DFT results

Q: What does r2SCAN meta-GGA give for Ru3Ge (P6_3/mmc)?
A: The formation energy per atom is 0.11 eV atom⁻¹.

Task: estimate the SCAN result for Be4CdPo5 (I-4).
Answer: mean atomic volume 27.0 A^3/atom

Q: What does r2SCAN+rVV10 give for Sm3AlO6 (Cmc2_1)?
A: The calculated density is 6.86 g cm⁻³ and the E_compound − E_competing phases is 23 meV atom⁻¹.

Q: What does r2SCAN+rVV10 give for W3TeF16 (P1)?
A: The formation energy per atom is -2.69 eV atom⁻¹.

Q: What does HSE06 hybrid DFT give for Pr2ScGaO6 (P2_1/c) (remark: 4f levels left out)?
A: The calculated smallest direct gap is 6.14 eV and the calculated fundamental gap including spin–orbit effects is 6.13 eV.

Q: What does r2SCAN+U give for KCuCr2O4 (P-3m1)?
A: The calculated density is 4.88 g cm⁻³ and the E_compound − E_competing phases is 19 meV atom⁻¹.

Q: What does DFT (PBEsol) give for KGaSi2Te6 (I4/mcm)?
A: The bulk modulus K is 12 GPa.

Q: What does r2SCAN meta-GGA give for Ti2TaGa2C2 (R-3m)?
A: The formation energy per atom is -0.68 eV atom⁻¹.

Task: estimate the r2SCAN meta-GGA result for HfTi3C3N (Pm).
Answer: calculated band gap 0.00 eV

Q: What does r2SCAN meta-GGA give for TaWB2 (Pmc2_1)?
A: The mean atomic volume is 10.8 A^3/atom.

Q: What does r2SCAN+rVV10 give for Na2SiB3 (R-3m)?
A: The formation energy per atom is -0.09 eV atom⁻¹.

Q: What does r2SCAN meta-GGA give for Y3Ga3Ir2O12 (Ia-3d)?
A: The calculated density is 7.32 g cm⁻³, the E_compound − E_competing phases is 74 meV atom⁻¹ and the cohesive energy is 5.86 eV atom⁻¹.